Computed values

| Formula | System | Functional | Remark | E_ads before reaction (negative = bound) [eV] |
|---|---|---|---|---|
| Si(100)-p(2×2) with tilted dimers and no adsorbates | reaction MoO2Cl2 → MoO2Cl* + Cl* (dissociative adsorption), lateral cell area of 1.18 nm² | RPBE//r2SCAN+rVV10 | not checked against measurements; a more strongly bound state lies off this path; an electron probably moves on adsorption; the surface has already gained unpaired spins | -0.63 |